Calculated properties

- SnO (tin oxide), nanosheet: GLLB-SC electron effective mass 0.52 electron masses
- monoclinic B5 N6 Sc1 (Cm): rev-vdW-DF2 (remark: doubtful) electron effective mass 1.19 electron masses
- Sc2BiAlO6 (Cm): DFT-PBEsol electron effective mass 1.06 electron masses
- monoclinic Al1 O7 Si2 Y1 (C2): DFT-r2SCAN electron effective mass 0.50 electron masses
- monoclinic Al2 Ga1 In2 N8 Y3 (Cm), +2.4% strain along [100], no Poisson relaxation: DFT-PBEsol electron effective mass 0.55 electron masses
- orthorhombic Ta2O5 (tantalum oxide) (Pmmn), (100) plane strained biaxially by -2.25%, remaining dimensions unchanged: DFT-PBE electron effective mass 0.40 electron masses
- trigonal GaAlP2 (gallium aluminum phosphide) (P3m1): DFT-PBE (remark: doubtful) electron effective mass 0.15 electron masses
- AsScSe2Te (R3m): r2SCAN+D3(BJ) electron effective mass 0.28 electron masses
- tetragonal Hf3ZrO8 (hafnium zirconium oxide) (P-42m), ε_[001] = -2%, uniaxial: DFT-r2SCAN (remark: doubtful: two programs disagree under PBEsol) electron effective mass 0.88 electron masses
- Be2Zn3S4Se (R3m), +2.4% uniaxial strain along [11-20], other dimensions held: DFT-PBEsol electron effective mass 0.21 electron masses
- Au2BiSbS4 (Cc), +1% uniaxial strain along [001]: DFT-PBE (remark: doubtful) electron effective mass 0.86 electron masses
- Cu4In3AlO8 (C2/m), -1.5% biaxial strain in the (001) plane: DFT-PBEsol electron effective mass 0.52 electron masses
- rhombohedral B1 Be2 F2 O3 Rb1 (R32), -2.4% biaxial strain parallel to (0001): DFT-PBEsol electron effective mass 0.55 electron masses
- Pb2SbNbO6 (Amm2): AM05 (remark: doubtful) electron effective mass 0.56 electron masses
- monoclinic C3 O8 Sn1 (C2): DFT (LDA) electron effective mass 0.72 electron masses
- orthorhombic C1 Ca1 O3 (Pnma), in the PbCO3 lattice: GLLB-SC electron effective mass 1.39 electron masses
- trigonal Mo3 S4 Se4 W1 (P3m1), (0001) plane strained biaxially by +2%, remaining dimensions unchanged: PBE+D3(BJ) electron effective mass 0.58 electron masses
- Si3GeO8 (C2/m): PBE+rVV10L electron effective mass 0.42 electron masses
- monoclinic C6 Si5 Sn1 (C2), +1.6% biaxial strain parallel to (100): DFT-PBEsol electron effective mass 0.29 electron masses
- rhombohedral ScInN2 (scandium indium nitride) (R-3m): WC electron effective mass 0.66 electron masses
- monoclinic YScTi2O7 (yttrium scandium titanium oxide) (C2), ε_[100] = -1%, uniaxial: DFT-PBEsol (remark: doubtful) electron effective mass 3.66 electron masses
- rhombohedral LuAl3O6 (lutetium aluminum oxide) (R3): DFT-r2SCAN electron effective mass 0.40 electron masses
- tetragonal Ba1 Hf4 O12 Pb1 Sr2 (I4/mmm), (001) plane strained biaxially by +1%, remaining dimensions unchanged: DFT-r2SCAN electron effective mass 0.82 electron masses
- orthorhombic Ge1 O4 Sn1 (Cmmm), +1.5% biaxial strain parallel to (010): DFT-PBEsol (remark: doubtful: the gap is so narrow that the bands may be inverted) electron effective mass 0.13 electron masses
- trigonal Ga2AlAs3 (gallium aluminum arsenide) (P3m1), -0.75% biaxial strain parallel to (0001): RPBE+D3(BJ) electron effective mass 0.06 electron masses
- hexagonal WMoTe4 (tungsten molybdenum telluride) (P-6m2), +4.5% biaxial strain parallel to (0001): rev-vdW-DF2 (remark: doubtful: the gap is so narrow that the bands may be inverted) electron effective mass 0.69 electron masses
- orthorhombic Mg2Zn3O5 (magnesium zinc oxide) (Imm2), (010) plane strained biaxially by +3%, remaining dimensions unchanged: DFT-PBEsol electron effective mass 0.22 electron masses
- orthorhombic Ce2HfO6 (cerium hafnium oxide) (Immm), +3% strain along [100], no Poisson relaxation: DFT-PBEsol (remark: doubtful) electron effective mass 5.96 electron masses
- monoclinic Ge1 O8 Sn3 (C2/m), +4.5% biaxial strain parallel to (010): DFT-PBEsol electron effective mass 0.18 electron masses
- In2Al3Sb5 (R3m): PW91 electron effective mass 0.03 electron masses
- rhombohedral Ge1 Hf1 Mg2 O6 (R3): DFT-r2SCAN electron effective mass 0.51 electron masses
- orthorhombic Br2 Cs3 O2 Rb3 (Fmmm), -1.5% biaxial strain parallel to (001): DFT-PBE electron effective mass 0.33 electron masses